Computed values

compound; case; functional; remark; result
clean RuAl(110) slab; "surface Al atom (bonded to 6 Ru and 3 Al, and to C and 2 Co of the adsorbate; level with the adsorbate-free surface's top heavy atom) beside intact adsorbed dicobalt hexacarbonyl tert-butylacetylene, surface concentration Γ = 1.00 nm⁻²"; RPBE ΔSCF on r²SCAN+rVV10 geometries; "its lab check passed, but had no case like this; partly dissociated, with a bond stretched by over 18%; at best metastable, as a reacted form is lower"; core-level Al 2p3/2 binding-energy shift (relative to the substrate's own line) 0.48 eV
hydroxyl-terminated α-Al2O3(0001) at a bridging OH coverage of 15.3 nm⁻²; "Al atom (in C3H7AlO; bonded to O, and to 3 O of the surface) of the adsorbed product of the step O-H* + O-AlMe(OiPr)* → (O)2Al(OiPr)* + CH4 (earlier: AlMe2(OiPr) monomer binds at O-H and loses Me as CH4), surface concentration Γ = 0.73 nm⁻²"; HSE06 ΔSCF on r²SCAN+rVV10 geometries; "its lab check passed, but had no case like this; the product may have lower forms"; core-level Al 2p3/2 binding-energy shift (relative to the substrate's own line) -0.13 eV
partially F-terminated AlN(0001) (three F to every four top Al atoms); "surface Al atom (bonded to F and 3 N; 1.7 Å below the adsorbate-free surface's top heavy atom; one of 2 alike) beside intact adsorbed WF6, surface concentration Γ = 1.00 nm⁻²"; HSE06 ΔSCF on r²SCAN+rVV10 geometries; "its lab check passed, but had no case like this; the slab has an unscreened polarization field; the slab's own field lowers the top's lines by roughly 0.55 eV against the substrate's; a bond of the surface opens"; core-level Al 2p3/2 binding-energy shift (relative to the substrate's own line) -0.33 eV
α-cristobalite SiO2(101) surface with 4.9 single silanol groups per nm²; Al atom (bonded to 3 N, and to O of the surface) of intact adsorbed Al(NEt2)3, surface concentration Γ = 0.61 nm⁻²; HSE06 ΔSCF on r²SCAN+rVV10 geometries; "not checked against measurements; at best metastable, as a reacted form is lower"; core-level Al 2p3/2 binding-energy shift (relative to Al bonded to 3 N in gaseous Al(NEt2)3) 0.52 eV